At the DFT-r2SCAN level, Ca-Zr-B-P glass (20 at.% Zr, 7 at.% B and 5 at.% P, balance Ca) (remark: a learned potential made the glass; the alloy has partly unmixed) shows a harmonic phonon specific heat at 100 K of 0.369 kJ/(kg K), a harmonic phonon specific heat at 150 K of 0.432 kJ/(kg K), a harmonic phonon specific heat at 200 K of 0.462 kJ/(kg K), a harmonic phonon specific heat at 250 K of 0.480 kJ/(kg K), a harmonic phonon specific heat at 300 K of 0.490 kJ/(kg K) and a harmonic phonon specific heat at 400 K of 0.503 kJ/(kg K).
According to r2SCAN with HSE06's shift, amorphous Hf55Sr29Al16 oxide (remark: a learned potential made the glass) has a theoretical Tauc optical gap of 5.596 eV and a refractive index at a wavelength of 633 nm of 1.921.
According to r2SCAN with HSE06's shift, Si-N-H-O glass (19 at.% N, 10 at.% H and 8 at.% O, balance Si, ρ = 2.493 g/cm³) (remark: a learned potential made the glass; this method failed a lab check: refractive index) has a refractive index at a wavelength of 633 nm of 3.282.
According to r2SCAN+rVV10, Al-Hf-Y-O glass (cation ratio Al:Hf:Y = 42:36:22) (remark: a learned potential made the glass) has a density of 6.23 g/cc.
At the r2SCAN+rVV10 level, Se-Te-Ge glass (34 at.% Te and 6 at.% Ge, balance Se) (remark: a learned potential made the glass) shows an ε<sub>s</sub> of 17.9.
At the r2SCAN with HSE06's shift level, Se-Ge glass (42 at.% Ge, balance Se) (remark: a learned potential made the glass) shows a refractive index at a wavelength of 1550 nm of 2.886.
At the r2SCAN+rVV10 level, Hf-La-Al-Zr-O glass (cation ratio Hf:La:Al:Zr = 37:31:25:7) (remark: a learned potential made the glass; this method failed its lab check; its conductivities tend to be low) shows an AF thermal conductivity at 600 K of 0.904 W/mK.
According to r2SCAN+rVV10, Si-Zn-O glass (cation ratio Si:Zn = 74:26) (remark: a learned potential made the glass) has a density of 2.785 g/cc, a Young's modulus of 59.321 GPa, an avg. CN of cations of 3.918, an avg. bond length of 1.707 Å and an energy of formation of -2.670 eV atom⁻¹.